When a 2D sheet of In₈Te₅SeS₂ is calculated with GAM (remark: doubtful), the electron affinity is 4.16 eV. We ran rMS-RPBEl on CoSe (R-3m) and found that its density of states within about 0.2 eV of the Fermi level is 0.921 states/eV per atom and its mean Fermi velocity is 3.199 10⁵ m/s. When Sc6MnGa5 (Immm) is calculated with r2SCAN meta-GGA, the density of states within about 0.4 eV of the Fermi level is 0.368 states/eV per atom. We ran optB88-vdW on S at the As position (S_As) in B₄P₂AsSb (P-4m2) (1 of 8 replaced) (remark: doubtful: it includes the strain energy of another functional's geometry) and found that its substitution energy is 0.72 eV. When CoAgRu (P2/m) is calculated with PBEsol+DMFT, the largest lasting moment of a d shell in the paramagnet is 1.518 μB, the largest instantaneous moment of a d shell is 1.839 μB and the mass enhancement of the quasiparticles is 3.100. When Cd at the Al position (Cd_Al) (site 1 of 2) in Ni₄ZnAl₃ (P4/mmm) (1 of 12 replaced) is calculated with HSEsol, the density of states within about 0.4 eV of the Fermi level is 0.340 states/eV per atom. When Ta at the Bi position (Ta_Bi) in Bi₂Si₃O₉ (P6₃/m) (1 of 4 replaced) is calculated with HSE06 hybrid DFT, the computed widest gap near the Fermi level is 3.205 eV and the computed gap between filled and empty levels is 3.205 eV. We ran r²SCAN+D3(BJ) on a 2D sheet of HfTeSe₄ (C2/m) (layer count 3) (remark: doubtful) and found that its electron effective mass is 0.15 electron masses. When Pb₇S₂Se₂Te₃ (P-1) is calculated with DFT (PBEsol) (remark: doubtful: it relaxed to a cell whose proportions differ from the given one's by over 8%), the formation energy is -0.46 eV per atom. We ran PET-OMat-S (machine-learned potential) on the (10-11) surface of IrPt3Ni3 (R-3) (11.0 Å film) and found that its surface energy is 2.40 J/m². When rock-salt NpSb is calculated with r2SCAN meta-GGA (remark: doubtful), the bulk modulus is 86 GPa. We ran HSE06 hybrid DFT on a film, in (100) orientation, of BaCuSF (about 8 Å thick, with chlorine in place of the outermost fluorine) and found that its electron affinity is 2.54 eV.